First-principles data

compound  space group  functional  result
tetragonal Mo2 Re1 Ta5  P4/mmm, No. 123  r²SCAN  mass per unit volume 15.82 g/cm3; E_coh 7.59 eV per atom; total density of states (TDOS) at EF 0.56 per eV per atom
orthorhombic La1 Li1 Sn2  Cmcm, No. 63  r²SCAN  mass per unit volume 6.28 g/cm3; energy above the convex hull of competing phases -6 meV per atom; E_coh 3.72 eV per atom; total density of states (TDOS) at EF 0.26 per eV per atom